Computed values

Compound	Symmetry	Method	Total magnetic moment per atom [μB per atom]
U-Ni compound UNi	Fd-3m	r2SCAN	1.0